crystal & space group & system & method & remark & result \\
\hline
Au2AgIn2Sn & P-4m2 & Bi-on-Sn substitution, 1/4 substitution & r2SCAN+D3(BJ)-ATM & - & DOS within ~0.4 eV of E_F 0.334 states/eV per atom \\
Mn2Pd7Sn3 & I4/mmm & - & PBEsol & doubtful: it relaxed to a cell whose proportions differ from the given one's by over 8% & DOS within ~0.4 eV of E_F 0.462 states/eV per atom; spin polarization near E_F -13.55 %; maximum site-projected spin moment 3.935 Bohr magnetons \\